α-cristobalite SiO2(101) with 4.9 single silanols per nm², band of the bend of CH bonded to two C and Ir (the 2nd highest in wavenumber of 8 such; 2 modes per cell) at the reacting site after the step O-H* + Ir(EtCp)(cod) → O-Ir(cod)* + EtCpH (cod = 1,5-cyclooctadiene), 1.6 nm² cell by PBEsol (remark: not checked against measurements; another conformer than in r2SCAN+rVV10; the product may have lower forms) => infrared intensity (per cell, field normal to the surface) 0.0 km/mol